Simulation summary

compound  case  functional  remark  ground-state partial charge on C from Bader analysis [e]  Bader charge of C with the core hole (hole charge included) [e]  Bader electrons gained by the adsorbate upon core-hole creation (overestimates the charge transfer)
amorphous SiO2 surface with OSiMe3 and OH densities of 2.1 and 2.1 nm⁻², respectively  C atom (in C6H10; bonded to 2 C, and to Si of the surface) of reacted 3-hexyne (turned into C7H13 (with CH3 from the slab, on Si)), adsorbate coverage of 0.69 per nm²  r²SCAN on r²SCAN+rVV10 geometries  one small patch, and a learned potential made the glass; the surface is metastable, as it has a lower form; other products may be lower  -0.64  -1.46  0.39